First-principles data

dissociation of adsorbed H₂ into 2 adsorbed H atoms on Mo(321) at a C precoverage of 7.2 nm⁻², 1.11 nm² cell | optB88-vdW//rev-vdW-DF2 (remark: not checked against measurements; the surface itself rearranges) | reaction energy (each species adsorbed separately) -0.71 eV
amorphous HfO2 with 6.7 OH per nm², reaction C6H6N* + H2 → aniline + H* at a full inhibitor layer of aniline (bound by aniline + OH* → C6H6N* + H2O; 4.2 per nm²), 1.19 nm² cell | HSE06-D3(BJ)//r²SCAN+rVV10 (remark: r2SCAN+rVV10 missed its lab check on layers' densities and losses; one patch of a glass that a learned potential made) | reaction energy (from the separated reactants to the adsorbed products) 0.85 eV | reaction energy (from the separated reactants to the separated products) 1.59 eV | desorption energy of the gaseous product 0.74 eV
amorphous SiO₂ with 4.1 OH/nm², reaction [C4H9O3P]H* + MoCl5 → [C4H9O3P]MoCl4* + HCl at a full inhibitor layer of butylphosphonic acid (bound by BuPO3H2 + OH* → PC4H10O3* + H2O; 3.4 per nm²), 1.45 nm² cell | rev-vdW-DF2//r²SCAN+rVV10 (remark: not checked against measurements; a chelated product may be lower; one patch of a glass that a learned potential made; the slab has a lower form) | reaction energy (from the separated reactants to the adsorbed products) -0.50 eV | reaction energy (from the separated reactants to the separated products) 0.10 eV
H/Si(001)-(2×1), reaction H* + H* → H2(g) (recombinative desorption) at the two atoms of one dimer (Si-H and Ge-H), 2.36 nm² cell | ωB97M-V//r²SCAN+rVV10 with a CCSD(T) cluster correction (remark: not checked against measurements; other bonds change too; the surface rearranged as it relaxed) | reaction energy (to the separated products) 1.92 eV | reaction energy (to the adsorbed products, before desorption) 1.86 eV | desorption energy of the gaseous product 0.06 eV
bimolecular surface reaction of Zn(C₂H₅) and RuOF₄ adsorbates to Zn(C₂H₅)F and RuOF₃ adsorbates on the (0001) face of ruthenium | optB88-vdW//rev-vdW-DF2 (remark: this method puts whole depositions too far uphill) | reaction energy (each species adsorbed separately) -0.39 eV
bond scission of adsorbed CH₂CHCHCH₂ that gives CH₂CHCCH₂* and H* on iridium (111) | rev-vdW-DF2 (remark: not checked against measurements) | reaction energy (each species adsorbed separately) -0.33 eV
clean (111) surface of Rh, reaction SiH4 → SiH3* + H* (dissociative adsorption), 0.99 nm² cell | rev-vdW-DF2//r²SCAN+rVV10 (remark: not checked against measurements; its electronic state is in doubt; other bonds change too; r2SCAN+rVV10's magnetism here may be an artefact) | reaction energy (from the separated reactants to the product) -3.38 eV
Si(100)-(2×1), with one H on each dimer atom, etch step (*Ge)2(*GeH)SiH + H(g) → (*Ge)(*GeH)SiH2 + *Ge• (H• breaking the Si-Ge back bond, from the Si side; Ge in place of three of the site's Si neighbours), 1.18 nm² cell | RPBE//r²SCAN+rVV10 (remark: not checked against measurements) | reaction energy (from the separated reactants to the product) -1.08 eV
amorphous AlN, reaction Al-N + H2O → Al-OH + H-N of one molecule with one Al-N bond, at one 1.83 Å bond picked as typical, with the attacked Al bonded to 4 N, and the leaving N to 4 Al at angles of 104°, 108° and 114° to the bond | r²SCAN on r²SCAN+rVV10 geometries (remark: the same calculation in r2SCAN+rVV10 missed its lab check on reaction energies; a learned potential made the glass; other bonds change too; the search is unsure in glasses with a metal; the molecule falls apart with no barrier; the attacked bond doesn't fully break) | reaction energy (from the free gas and the empty glass, negative if favourable) 2.11 eV
splitting of CF₃C(O)₂CHC(O)CF(O)O* into co-products CF₃C(O)₂CHCO* and OCFO* on the (111) face of copper | rev-vdW-DF2 (remark: not checked against measurements) | reaction energy (each species adsorbed separately) -1.02 eV
SiF₂I₂* → SiF₂I* + I* on the Si-terminated tetragonal MoSi₂(112) surface | optB88-vdW//rev-vdW-DF2 (remark: not checked against measurements) | reaction energy (each species adsorbed separately) -1.46 eV